Simulation summary

We ran r²SCAN0 on the (11-20) AlO3Sc surface in R3c (10.2 Å thin film) and found that its computed smallest direct gap is 6.675 eV.
When ordered CsK0.5Rb0.5S3 in Cm is calculated with DFT-PBEsol, the computed smallest direct gap is 1.465 eV.
We ran DFT-PBEsol on a neutral N vacancy defect (next to 1 Al, 1 Ga and 2 Sc) in ordered Sc0.25Ga0.25Al0.5N in Pm (32-atom supercell, referenced to the pure elements) and found that its defect formation energy is 3.61 eV.
We ran DFT-HSE06 on the (11-20) Al2NP surface in P3m1 (7.0 Å thin film) and found that its electron affinity is 3.41 eV.
When the (11-20) ordered In0.5Ga0.5P0.5As0.5 surface in P3m1 (6.1 Å thin film) is calculated with PW91, the ionization potential is 5.34 eV.
We ran WC on a neutral W-on-Ta antisite in Ta2W2CN3 in Cmm2 (32-atom cell, from the pure elements) (remark: doubtful: it includes the strain energy of another functional's geometry) and found that its defect formation energy is 1.74 eV.
We ran DFT-r2SCAN on GeSiSn in Cm and found that its lattice constant a is 13.78 Å, its lattice constant b is 4.160 Å, its lattice constant c is 11.82 Å, its density is 4.761 g/cm³, its mean distance to the nearest neighbour is 2.468 Å and its β of the conventional cell is 115.4 °.
We ran DFT-r2SCAN on the (110) Cd3S2Se surface in Cmc21 (18.8 Å thin film) and found that its surface energy is 0.38 J/m².
When a Sb-for-Se substitution (site 3 of 3) in ordered SnSe1.75S0.25 in P3m1 (1 in every 21 substituted) is calculated with MACE-MPA-0+D3(BJ) (machine-learned potential), the substitution energy is 1.16 eV.
We ran DFT-PBEsol on ordered In0.6Ga0.4P0.6As0.4 in Imm2 (remark: without LO-TO splitting) and found that its top optical phonon is 338 cm⁻¹.
We ran PBE+D3(BJ) on ordered InSe0.5S0.5 in R3m and found that its volume is 27.7 Å³ per atom.
When Ge-I is calculated with DFT (LDA), the density of states within about 0.4 eV of the Fermi level is 0.027 states/eV per atom.
We ran DFT-PBE on Al3InN6Sc2 in P31m and found that its hole mass (harmonic mean over directions) is 3.476 m_e.
We ran AM05 on a neutral Zn vacancy in MgZnO2 in P3m1 (36-atom cell) and found that its net spin moment of the cell is 2 μB and its largest spin moment on one atom is 0.284 μB.
When Sn2Ge2SeS2Te in Pm is calculated with PET-MAD-S 1.6 (machine-learned potential) (remark: doubtful: it includes the strain energy of another functional's geometry), the energy of formation is -0.25 eV per atom.
We ran DFT-PBEsol on the (11-20) CuPt-ordered In0.5Ga0.5P surface (10.0 Å thin film) and found that its surface energy is 0.70 J/m².
When the (0001) ε-Mn surface (4.0 Å thin film) is calculated with DFT-r2SCAN (remark: doubtful), the density of states within about 0.2 eV of the Fermi level is 1.223 states/eV per atom.
We ran DFT-PBEsol on a neutral Y vacancy in Y2GeSiO7 in Cm (33-atom cell, from the pure elements) (remark: doubtful: it includes the strain energy of another functional's geometry) and found that its defect formation energy is 14.69 eV.
When ordered Hg0.5Zn0.5Se in P3m1 is calculated with Stillinger-Weber (force field), the volume is 25.3 Å³ per atom.
We ran MACE-MPA-0 (machine-learned potential) on an Au-for-Cd substitution in CdS in R3m (doped at 1 in 16, biaxially strained by -0.75% in the (111) plane) and found that its substitution energy is 1.78 eV.
When a neutral O interstitial in BaSrTi2O6 in Cm (30-atom cell, from the pure elements) is calculated with DFT-r2SCAN (remark: doubtful: it includes the strain energy of another functional's geometry), the defect formation energy is 1.96 eV.
We ran DFT-PBEsol on the (001) Co2Cu surface in P2/m (12.1 Å thin film) and found that its net moment is 1.13 μB per atom.
When a Bi-for-W substitution in C5Mo2Ta2W in P3m1 (1 in every 4 substituted) is calculated with PET-OMat-S (machine-learned potential), the substitution energy is 7.68 eV.
When a N-for-O substitution (site 1 of 2) in Cu2InO4Sc in C2/m ((001) biaxial strain ε∥ = -0.75% (ordered-cell indexing), 1 of 16 sublattice sites) is calculated with DFT-PBEsol, the computed widest gap near the Fermi level is 1.274 eV and the computed gap between filled and empty levels is 0.000 eV.